Computed values

FeGa5 in I4/mcm | DFT (r2SCAN) | magnetic polarization J 0.20 T | P(E_F) -36 %
MnSc2PuO8 in Cmmm | DFT (r2SCAN) | magnetic polarization J 0.41 T
RbBa2PuBr8 in Pmmm | r2SCAN+rVV10 | magnetic polarization J 0.14 T
NiMnSnSe3 in P21/m | r2SCAN+rVV10 | magnetic polarization J 0.33 T | P(E_F) 38 %
Sc3MgO in Cm | DFT (r2SCAN) | magnetic polarization J 0.089 T | P(E_F) 28 %
C26H18Br2Cl2CuN4O6S2 in P-1 | r2SCAN+rVV10 | magnetic polarization J 0.017 T
K2FePuO6 in Fm-3m | r2SCAN+U | magnetic polarization J 0.53 T
chromium selenide bromide in Pmmn | r2SCAN+rVV10 | magnetic polarization J 0.49 T
Ce4PaO10 in I4/mmm | DFT (r2SCAN) | magnetic polarization J 0.057 T | P(E_F) 100 %
Rb(O2)4 in C2/m | r2SCAN+rVV10 | magnetic polarization J 0.26 T | P(E_F) -95 %
Cs2Np2VSe6 in C2/m | r2SCAN+rVV10 | magnetic polarization J 0.29 T
K2TlPu3O12 in R-3m | r2SCAN+U | magnetic polarization J 0.037 T